First-principles data

r²SCAN+rVV10 run on TlHg2SbF6 in P-31m finished: mass density = 6.99 g/cm³, decomposition energy (negative if stable) = 111 meV per atom, E_coh = 3.09 eV/atom
r²SCAN run on CsKO2 in P63/mmc finished: mass density = 3.88 g/cm³, E_coh = 2.92 eV/atom
r²SCAN+rVV10 run on Pb2CrS2Br2 in I4/mmm finished: mass density = 6.44 g/cm³, decomposition energy (negative if stable) = 101 meV per atom, E_coh = 3.55 eV/atom
r²SCAN run on ScRh3C in Pm-3m finished: mass density = 8.98 g/cm³, decomposition energy (negative if stable) = 79 meV per atom, Fermi-level density of states = 0.09 per eV per atom
r²SCAN+rVV10 run on BiSI in Pnma finished: mass density = 6.00 g/cm³, decomposition energy (negative if stable) = 30 meV per atom, E_coh = 2.83 eV/atom; vs lab value: density = 6.75 g/cm³ (paraelectric phase I, X-ray density)
r²SCAN run on Ta2Nb in I4/mmm finished: mass density = 13.96 g/cm³, E_coh = 7.45 eV/atom, Fermi-level density of states = 1.30 per eV per atom
r²SCAN+rVV10 run on LaAgSiS4 in Ama2 finished: mass density = 4.30 g/cm³, decomposition energy (negative if stable) = -2 meV per atom, E_coh = 4.82 eV/atom
r²SCAN run on Na2NiSe2 in Cmc21 finished: mass density = 4.11 g/cm³, decomposition energy (negative if stable) = 14 meV per atom, E_coh = 3.25 eV/atom
r²SCAN+rVV10 run on Tl2TeO3 in P21/c finished: mass density = 8.15 g/cm³, decomposition energy (negative if stable) = 14 meV per atom, E_coh = 3.63 eV/atom
r²SCAN run on B2S3 in R-3c finished: mass density = 2.06 g/cm³, decomposition energy (negative if stable) = 91 meV per atom, E_coh = 4.65 eV/atom; vs lab value: B2S3 (monoclinic, P21/c): density = 1.93 g/cm³; B2S3 (phase not stated): cohesive energy = 4.4 eV per atom (heats of formation)
r²SCAN run on InTa(PO4)2 in C2/c finished: mass density = 3.97 g/cm³, E_coh = 5.76 eV/atom
r²SCAN+rVV10 run on BaZnSb2 in I4/mmm finished: mass density = 6.23 g/cm³, decomposition energy (negative if stable) = 7 meV per atom, E_coh = 3.12 eV/atom, Fermi-level density of states = 0.13 per eV per atom; vs lab value: density = 6.12 g/cm³ (SrZnBi2 type, single crystal, X-ray density, X-ray diffraction)
r²SCAN run on Mg4Rh7As6 in Im-3m finished: mass density = 7.96 g/cm³, decomposition energy (negative if stable) = -72 meV per atom, E_coh = 4.36 eV/atom, Fermi-level density of states = 0.33 per eV per atom
r²SCAN+rVV10 run on SrHg2P2 in P-3m1 finished: mass density = 7.68 g/cm³, decomposition energy (negative if stable) = 102 meV per atom, E_coh = 2.58 eV/atom, Fermi-level density of states = 0.02 per eV per atom
r²SCAN run on SrSiP2 in I-42d finished: mass density = 3.21 g/cm³, decomposition energy (negative if stable) = 15 meV per atom, E_coh = 4.14 eV/atom
r²SCAN run on fluorite-type LaH2 finished: mass density = 5.15 g/cm³, decomposition energy (negative if stable) = -17 meV per atom, E_coh = 3.61 eV/atom, Fermi-level density of states = 0.31 per eV per atom; vs lab value: density = 5.14 g/cm³ (fcc)